[RPBE//rev-vdW-DF2] elementary step SiHF* → SiF* + H* on the Ni-terminated (100) surface of δ-Ni₂Si (axes b < a < c): activation barrier from the adsorbed reactant = 0.23 eV
[RPBE//rev-vdW-DF2] cleavage of hydrogen from surface-bound SiH₃F, with SiH₂F and H both staying adsorbed, on tetragonal WSi₂(112) terminated by silicon: activation barrier from the adsorbed reactant = 0.36 eV, energy of the transition state relative to the gas-phase reactant = 0.45 eV
[r2SCAN+rVV10//rev-vdW-DF2] reaction CCC* → C2* + C* on the Si-terminated tetragonal MoSi₂(112) surface (remark: the same calculation in rev-vdW-DF2 missed its lab check; the surface itself rearranges): activation barrier from the adsorbed reactant = 1.99 eV
[optB88-vdW//rev-vdW-DF2] splitting of surface-bound Zn(C₂H₅)(acac) into Zn(C₂H₅)* and acac* at Rh(111), acac: acetylacetonate (remark: the same calculation in rev-vdW-DF2 missed its lab check): activation barrier from the adsorbed reactant = 0.16 eV, energy of the transition state relative to the gas-phase reactant = -2.21 eV
[optB88-vdW//rev-vdW-DF2] the reaction MoO* → Mo* + O* on Mo/N-terminated β-Mo2N(001) (remark: the same calculation in rev-vdW-DF2 missed its lab check; the saddle has no imaginary mode on a rigid slab): activation barrier from the adsorbed reactant = 1.13 eV
[r2SCAN+rVV10//rev-vdW-DF2] the reaction SiF2* → SiF* + F* on Mo(110) precovered with 10.7 O per nm², 1.12 nm² cell (remark: the same calculation in rev-vdW-DF2 missed its lab check on clean surfaces' barriers; the layer rearranges into a higher form than its reference, and a lower one may exist; the layer has a lower arrangement that the search missed): activation barrier from the adsorbed reactant = 0.81 eV
[r2SCAN+rVV10//rev-vdW-DF2] reaction Al(hfac)(CH3)2* → Al(hfac)(CH3)* + CH3* on Ru(0001), hfac: hexafluoroacetylacetonate (remark: the same calculation in rev-vdW-DF2 missed its lab check): activation barrier from the adsorbed reactant = 0.12 eV, energy of the transition state relative to the gas-phase reactant = -3.39 eV
[optB88-vdW//rev-vdW-DF2] formation of Ir(1,5-COD)* and cyclo[CCHCHCHCH]* from Ir(cyclo[CCHCHCHCH])(1,5-COD)* on Ir(111), cod: 1,5-cyclooctadiene (remark: the same calculation in rev-vdW-DF2 missed its lab check; the saddle has no imaginary mode on a rigid slab): activation barrier from the adsorbed reactant = 0.54 eV
[rev-vdW-DF2] CNH* ⟶ CN* + H* at the Si-terminated (011) facet of PtSi (lattice constants b < a < c) (remark: this method missed its lab check; the saddle is mainly another motion than the bond's breaking): activation barrier from the adsorbed reactant = 0.23 eV
[RPBE//rev-vdW-DF2] loss of one Cl atom from adsorbed AlCl₂I to the surface, forming AlClI* and Cl*, on Al-terminated CuAl₂(001) (θ phase): activation barrier from the adsorbed reactant = 0.35 eV, energy of the transition state relative to the gas-phase reactant = -0.88 eV
[optB88-vdW//rev-vdW-DF2] CHOH(a) → HCO(a) + H(a) on IrAl(110)-Al/Ir (remark: the same calculation in rev-vdW-DF2 missed its lab check): activation barrier from the adsorbed reactant = 0.38 eV
[optB88-vdW//rev-vdW-DF2] cleavage of hydrogen from surface-bound COOH, with CO₂ and H both staying adsorbed, on CoSi₂(111) terminated by silicon (remark: the same calculation in rev-vdW-DF2 missed its lab check): activation barrier from the adsorbed reactant = 1.01 eV